First-principles data

Q: What does r2SCAN meta-GGA give for Ta3Mn4Al (P4/mmm)?
A: The real permittivity ε′ at 633 nm is 7.6 and the absorptive part ε2 of the complex permittivity for 633 nm light is 29.

Q: What does r2SCAN meta-GGA give for CsCl-type ruthenium aluminide?
A: The real permittivity ε′ at 633 nm is -4.4 and the absorptive part ε2 of the complex permittivity for 633 nm light is 2.6.

Q: What does r2SCAN meta-GGA give for Fe2VSi (Fm-3m)?
A: The real permittivity ε′ at 633 nm is 17 and the absorptive part ε2 of the complex permittivity for 633 nm light is 28.

Task: estimate the r2SCAN meta-GGA result for Cu4PdSb (F-43m).
Answer: real permittivity ε′ at 633 nm -15 and absorptive part ε2 of the complex permittivity for 633 nm light 25

Q: What does r2SCAN meta-GGA give for Mg2Ca (I4/mmm)?
A: The real permittivity ε′ at 633 nm is -19 and the absorptive part ε2 of the complex permittivity for 633 nm light is 13.

Q: What does r2SCAN meta-GGA give for Ga4IrRh3La2 (P-4m2)?
A: The real permittivity ε′ at 633 nm is -0.13 and the absorptive part ε2 of the complex permittivity for 633 nm light is 21.

Task: estimate the r2SCAN+rVV10 result for Bi2SnCd (Fm-3m).
Answer: real permittivity ε′ at 633 nm -8.9 and absorptive part ε2 of the complex permittivity for 633 nm light 49

Task: estimate the r2SCAN meta-GGA result for Y6SnP3S2 (C2/m).
Answer: real permittivity ε′ at 633 nm 4.3 and absorptive part ε2 of the complex permittivity for 633 nm light 6.0